First-principles data

TaNbWSi6 (Fmm2) by rSCAN -> mean atomic volume 14 Å³ per atom
ZnRuNbHf (I4/mmm, No. 139) by optB88-vdW -> mean atomic volume 17 Å³ per atom